Calculations on Mo2WNa3O6 (100) (C2/m) (5.1 Å thin film) with GGA-PBE yield a work function of 2.4 eV.
With r²SCAN+D3(BJ), we obtain for a nanosheet of SnNbS3Se (Cm) (number of layers: 2) a work function of 5.6 eV.
Calculations on B1 InN (001) (18.6 Å thin film) with GGA-PBEsol yield a work function of 4.3 eV.
Calculations on a nanosheet of ScCuAsCl (R3m) (number of layers: 3) with DFT-LDA (remark: doubtful) yield a work function of 3.9 eV.
With DFT-LDA, we obtain for Al2GaN2As (100) (I-4m2) (6.8 Å thin film) a work function of 3.9 eV.
Calculations on the (11-20) surface of NiFe (R-3m) (4.9 Å film) with GGA-PBEsol yield a work function of 4.4 eV.
Calculations on the (110) surface of B2 NiMn (Pm-3m) (8.1 Å film) with GGA-PBEsol yield a work function of 4.7 eV.
With rVV10, we obtain for a nanosheet of CrVP2Se8 (C2) (number of layers: 2) a work function of 5.2 eV.
With GGA-PBE, we obtain for Fe6LiGe4 (0001) (R-3m) (6.4 Å thin film) a work function of 4.9 eV.
With GGA-PBE, we obtain for the (110) surface of MoGeSi (I4mm) (4.6 Å film) a work function of 4.2 eV.
Calculations on Heusler InCu2Lu (110) (Fm-3m) (6.8 Å thin film) with GGA-PBEsol yield a work function of 4.0 eV.
In the lab, RuO2 (P42/mnm) shows a work function of 4.9 eV. Calculations on RuO2 (001) (P4_2/mnm) (7.7 Å thin film) with GGA-PBEsol yield a work function of 4.4 eV.
With GGA-PBEsol, we obtain for BiIn (100) (P4/nmm) (9.7 Å thin film) a work function of 4.0 eV.
With DFT-LDA, we obtain for a nanosheet of InPN2 (P3m1) (number of layers: 3) (remark: doubtful) a work function of 4.5 eV.
Calculations on a (0001) film of LiHg3 (about 7 Å thick) with GGA-PBEsol yield a work function of 4.1 eV.
Calculations on a nanosheet of TaZr3Te8 (P2/m) (1L nanosheet) with PW91 yield a work function of 4.6 eV.
With GGA-PBE, we obtain for NbTiSi4 (110) (F222) (4.1 Å thin film) a work function of 3.9 eV.
With AM05, we obtain for the (010) surface of PtGe2 (Pnnm) (15.5 Å film) a work function of 4.6 eV.
With GGA-PBEsol, we obtain for SnIn3Au2 (11-20) (R3m) (4.6 Å thin film) a work function of 4.3 eV.
Calculations on γ-CuTi (100) (9.4 Å thin film) with GGA-PBE yield a work function of 3.6 eV.
With GGA-PBE, we obtain for S-phase Al2CuMg (001) (14.1 Å thin film) a work function of 4.2 eV.
Calculations on substitutional chlorine on the selenium site (Cl_{Se}) (next to 2 Hf and 1 Ti) in a sheet of ordered Hf0.5Ti0.5Se2 (x_Cl = 12.5%) with GGA-PBE (remark: doubtful) yield a work function of 4.9 eV.
Calculations on substitutional bromine on the tellurium site (Br_{Te}) (site 1 of 2) in a sheet of WTe2 (x_Br = 6.25%) with GGA-PBEsol yield a work function of 4.4 eV.
With r²SCAN, we obtain for RuMoV2 (110) (Fm-3m) (8.5 Å thin film) a work function of 4.7 eV.